Q: What does r²SCAN+rVV10 give for Ni₆InTe in P-6m2 (remark: the magnetic order is undecided)?
A: The magnetic moment per atom is 0.03 μ_B/atom.

Task: estimate the r²SCAN+rVV10 result for Ti₂Cd₂B₃ in R-3m.
Answer: magnetic moment per atom 0.00 μ_B/atom

Task: estimate the GGA-PBEsol result for Ta₆In₃C₄ in P-6m2.
Answer: magnetic moment per atom 0.00 μ_B/atom

Task: estimate the r²SCAN result for MgCuGe in P4/nmm.
Answer: magnetic moment per atom 0.00 μ_B/atom